DFT results

## SbAs₃ (Cm)
r2SCAN+rVV10 results
K0: 29 GPa

## HfTaCuAl₃ (R3m)
r²SCAN results
K0: 154 GPa

## HgGeSe (P21/m)
r2SCAN+rVV10 results
K0: 29 GPa

## ScGe₂ (Fddd)
r²SCAN results
K0: 89 GPa